First-principles data

[rev-vdW-DF2 on r2SCAN+rVV10 geometries] amorphous SiO_x network with stoichiometry x = 1.5 (represented by Si₄₄O₆₆), one N2 molecule, at one cell's bottleneck, in a ring of 6 Si and 6 O atoms, centred 2.18 Å from the nearest atom of the undisturbed glass, closest contact N to O 2.58 Å (remark: not checked against measurements; the glass is a bond-switching model): percolation barrier for permeation through the glass, measured from the free gas = 1.01 eV, diffusion energy barrier ΔE_diff (top of the easiest pathway through the glass, with the lowest-energy site as zero) = 1.20 eV
[r2SCAN+rVV10] amorphous-phase Al₃O₃N, one Kr atom, at the migration bottleneck of one glass model, centred 2 Å from the nearest atom before gas insertion, tightest contact 2.44 Å from guest Kr to host Al (remark: not checked against measurements; a learned potential made the glass; bonds of the glass change; what the saddle joins is unconfirmed; the top is approximate, as no saddle converged): percolation barrier for permeation through the glass, measured from the free gas = 6.05 eV, diffusion energy barrier ΔE_diff (top of the easiest pathway through the glass, with the lowest-energy site as zero) = 3.83 eV, zero-point energy correction to the permeation barrier = 0.03 eV
[r2SCAN on r2SCAN+rVV10 geometries] amorphous InGaZnO4, one N2 molecule (remark: not checked against measurements; a learned potential made the glass; in some cells the gas reacts beyond the saddle, or the gas is partly an ion, which semilocal DFT favours, or a lower path may be missing, or what the saddle joins is unconfirmed, or the barrier is only a lower bound for its path, or one of the path's saddles is unconfirmed, so the barrier may be too low): 5-cell median of the bottleneck energy on the easiest permeation path through the glass, relative to the permeant in vacuum = 4.15 eV, median percolation barrier for diffusion through 5 glass cells, each measured from its deepest site = 2.76 eV
[r2SCAN+rVV10] amorphous SiO₂ structure of typical density obtained via bond-switching moves, one HCl molecule (remark: not checked against measurements; the glass is a bond-switching model; in some cells the gas only turns or shifts at the saddle, or the top is approximate, as no saddle converged): 5-cell median of the bottleneck energy on the easiest permeation path through the glass, relative to the permeant in vacuum = 1.00 eV, permeation barrier including zero-point energy, from the gas phase to the top of the easiest path through the glass (median over 5 cells) = 1.07 eV, median percolation barrier for diffusion through 5 glass cells, each measured from its deepest site = 1.40 eV, diffusion barrier including zero-point energy, from the lowest-energy site to the top of the easiest path through the glass (median over 5 cells) = 1.41 eV
[r2SCAN on r2SCAN+rVV10 geometries] amorphous SiBCN with 8 at.% H (Si₂₈B₂₄N₅₄C₈H₁₀ model), one NO molecule, at one cell's bottleneck, in a ring of 2 Si, 5 B, 2 C and 5 N atoms, centred 1.23 Å from the nearest atom of the undisturbed glass, closest contact O to H 1.81 Å (remark: not checked against measurements; the glass is a bond-switching model; the search can miss sites where the gas takes an electron or reacts; for the intact gas, which may also react with the glass): percolation barrier for permeation through the glass, measured from the free gas = 1.67 eV, diffusion energy barrier ΔE_diff (top of the easiest pathway through the glass, with the lowest-energy site as zero) = 1.83 eV
[r2SCAN+rVV10] hydrogenated amorphous silicon carbon nitride (SiCN:H) with 21 at.% H (model composition Si₄₆N₃₂C₂₆H₂₈), one H2O molecule, at one cell's bottleneck, in a ring of 8 Si, 4 C and 4 N atoms, centred 1.68 Å from the nearest atom of the undisturbed glass, closest contact H to N 1.52 Å (remark: not checked against measurements; the glass is a bond-switching model; for the intact gas, which may also react with the glass): percolation barrier for permeation through the glass, measured from the free gas = 0.62 eV, diffusion energy barrier ΔE_diff (top of the easiest pathway through the glass, with the lowest-energy site as zero) = 1.38 eV, zero-point energy correction to the permeation barrier = 0.09 eV
[r2SCAN+rVV10] amorphous-phase WO₃, one He atom, at the migration bottleneck of one glass model, centred 3.44 Å from the nearest atom before gas insertion, tightest contact 3.43 Å from guest He to host O (remark: not checked against measurements; a learned potential made the glass; its cells are open ones, with large voids; the top is approximate, as no saddle converged): percolation barrier for permeation through the glass, measured from the free gas = -0.01 eV, diffusion energy barrier ΔE_diff (top of the easiest pathway through the glass, with the lowest-energy site as zero) = 0.02 eV, zero-point energy correction to the permeation barrier = 0.01 eV
[r2SCAN+rVV10] amorphous SiO2 with one OH group to six Si (modelled as Si36O75H6), one NO molecule, at one cell's bottleneck, in a ring of 7 Si and 7 O atoms, centred 2.02 Å from the nearest atom of the undisturbed glass, closest contact O to H 2.38 Å (remark: not checked against measurements; the glass is a bond-switching model; the search can miss sites where the gas takes an electron or reacts; the top is approximate, as no saddle converged): percolation barrier for permeation through the glass, measured from the free gas = 0.76 eV, diffusion energy barrier ΔE_diff (top of the easiest pathway through the glass, with the lowest-energy site as zero) = 1.13 eV, zero-point energy correction to the permeation barrier = 0.05 eV
[PBE0-D3(BJ) on r2SCAN+rVV10 geometries] fluorosilicate glass (SiOF) with 7% F (modelled as Si36F8O68), one NH3 molecule, at one cell's bottleneck, in a ring of 10 Si and 10 O atoms, centred 2.28 Å from the nearest atom of the undisturbed glass, closest contact H to O 2.07 Å (remark: not checked against measurements; the glass is a bond-switching model): percolation barrier for permeation through the glass, measured from the free gas = 0.15 eV, diffusion energy barrier ΔE_diff (top of the easiest pathway through the glass, with the lowest-energy site as zero) = 0.75 eV
[rev-vdW-DF2 on r2SCAN+rVV10 geometries] amorphous-phase Nb₂O₅, one triplet O2 molecule, at one cell's bottleneck, in a ring of 6 Nb and 6 O atoms, centred 2.33 Å from the nearest atom of the undisturbed glass, closest contact O to O 2.57 Å (remark: not checked against measurements; a learned potential made the glass; bonds of the glass change; the search can miss sites where the gas takes an electron or reacts): percolation barrier for permeation through the glass, measured from the free gas = 0.56 eV, diffusion energy barrier ΔE_diff (top of the easiest pathway through the glass, with the lowest-energy site as zero) = 0.85 eV
[PBE0-D3(BJ) on r2SCAN+rVV10 geometries] amorphous-phase As₂Se₃, one HF molecule (remark: not checked against measurements; a learned potential made the glass; in some cells a lower path may be missing, or the gas only turns or shifts at the saddle): 5-cell median of the bottleneck energy on the easiest permeation path through the glass, relative to the permeant in vacuum = 0.27 eV, median percolation barrier for diffusion through 5 glass cells, each measured from its deepest site = 0.72 eV
[r2SCAN on r2SCAN+rVV10 geometries] amorphous-phase GeO₂, one N2 molecule, at one cell's bottleneck, in a ring of 7 Ge and 7 O atoms, centred 2.38 Å from the nearest atom of the undisturbed glass, closest contact N to O 2.70 Å (remark: not checked against measurements; a learned potential made the glass): percolation barrier for permeation through the glass, measured from the free gas = 0.69 eV, diffusion energy barrier ΔE_diff (top of the easiest pathway through the glass, with the lowest-energy site as zero) = 0.76 eV